Simulation summary

According to r2SCAN+rVV10, the reaction OH(surface) + 1/2 Cl2(g) → Cl(surface) + 1/2 O2(g) + 1/2 H2(g) on amorphous HfO2 with 6.7 OH per nm², after replacing 0.8 OH per nm² by Cl (1.20 nm² cell) (remark: not checked against measurements; one patch of a glass that a learned potential made) has a mean differential reaction energy over the range from zero to this coverage of 0.83 eV.